Computed values

## FeCo₂Sn₃ [Cmmm]
DFT-PBEsol results
longest distance from Fe to its first shell of neighbours: 2.626 Å